Calculated properties

Calculations on Ca₂CdSbBi (Cmc2₁) with PET-OMat-S (machine-learned potential) yield a bulk modulus B of 33 GPa.